Computed values

- Ru3ZnAl5 [Fdd2, no. 43]: DFT-r2SCAN theoretical density 6.78 g cm⁻³, formation energy with respect to competing phases 63 meV/atom, cohesive energy (E_coh) 4.88 eV atom⁻¹, D(EF) 0.47 per eV per atom
- Li2GdScNb20O32 [P1, no. 1]: DFT-r2SCAN theoretical density 5.94 g cm⁻³, formation energy with respect to competing phases 114 meV/atom, cohesive energy (E_coh) 6.67 eV atom⁻¹
- Sr3Cu2Mo4O16 [P-1, no. 2]: r²SCAN+U theoretical density 4.85 g cm⁻³, formation energy with respect to competing phases 37 meV/atom
- Y7N6F2 [R-3m, no. 166]: r²SCAN+rVV10 theoretical density 5.75 g cm⁻³, cohesive energy (E_coh) 6.50 eV atom⁻¹, D(EF) 0.139 per eV per atom
- Sr6CrTi5IrV11O48 [P1, no. 1]: DFT-r2SCAN theoretical density 3.78 g cm⁻³, formation energy with respect to competing phases 12 meV/atom, cohesive energy (E_coh) 6.04 eV atom⁻¹
- Pd4Cu3Hg8 [I4/mmm, no. 139]: DFT-r2SCAN theoretical density 14.17 g cm⁻³, formation energy with respect to competing phases 123 meV/atom, cohesive energy (E_coh) 2.14 eV atom⁻¹, D(EF) 0.34 per eV per atom
- Na2B4N5H [Pnma]: DFT-r2SCAN theoretical density 2.03 g cm⁻³, formation energy with respect to competing phases 28 meV/atom, cohesive energy (E_coh) 5.44 eV atom⁻¹
- NiRh3SbO8 [R-3m, no. 166]: r²SCAN+U theoretical density 6.76 g cm⁻³, formation energy with respect to competing phases 175 meV/atom
- ScHf6TiN10 [P-1]: DFT-r2SCAN theoretical density 9.66 g cm⁻³, formation energy with respect to competing phases 77 meV/atom, cohesive energy (E_coh) 7.11 eV atom⁻¹
- LiEu2YS4 [Pnma, no. 62]: DFT-r2SCAN theoretical density 4.63 g cm⁻³, formation energy with respect to competing phases 37 meV/atom, cohesive energy (E_coh) 4.99 eV atom⁻¹, D(EF) 0.17 per eV per atom
- CrFeCo2 [Ama2]: DFT-r2SCAN theoretical density 8.16 g cm⁻³, formation energy with respect to competing phases 243 meV/atom, cohesive energy (E_coh) 4.27 eV atom⁻¹, D(EF) 0.60 per eV per atom
- RePd2 [P-3m1, no. 164]: DFT-r2SCAN theoretical density 15.05 g cm⁻³, formation energy with respect to competing phases 97 meV/atom, cohesive energy (E_coh) 5.18 eV atom⁻¹, D(EF) 0.94 per eV per atom